With HSE, we obtain for O-site N next to Y-site Si in cubic Y₂O₃ (Ia3̄) (charge +3, spin 1/2, on the Y site with 6 O at a mean 2.28 Å, about C1 symmetry, nucleus: Y with 6 O at 2.18 to 2.47 Å, 3.37 Å from the atom with the most spin) (remark: the isotropic part lacks core polarization) a principal ⁸⁹Y hyperfine value (smallest in size) of -5.03 MHz, a principal ⁸⁹Y hyperfine value (middle in size) of -5.09 MHz and a principal ⁸⁹Y hyperfine value (largest in size) of -7.63 MHz.

With HSE, we obtain for Y on Ti's site in anatase TiO2 (I41/amd) (charge 0, spin 1/2, about C2v symmetry, nucleus: Y with 6 O at 2.12 to 2.33 Å, part of the defect, 2.33 Å from the atom with the most spin) (remark: a lower, rearranged state exists; the isotropic part lacks core polarization) a principal ⁸⁹Y hyperfine value (smallest in size) of 3.62 MHz, a principal ⁸⁹Y hyperfine value (middle in size) of 4.88 MHz and a principal ⁸⁹Y hyperfine value (largest in size) of 5.51 MHz.

With HSE, we obtain for Zr-site Sc next to Zr-site Y in monoclinic ZrO₂ (charge -1, spin 1/2, about C1 symmetry, nucleus: Y with 7 O at 2.16 to 2.36 Å, part of the defect, 2.36 Å from the atom with the most spin) (remark: this charge is never the stable one; the isotropic part lacks core polarization) a principal ⁸⁹Y hyperfine value (smallest in size) of 3.40 MHz, a principal ⁸⁹Y hyperfine value (middle in size) of 3.54 MHz and a principal ⁸⁹Y hyperfine value (largest in size) of 3.89 MHz.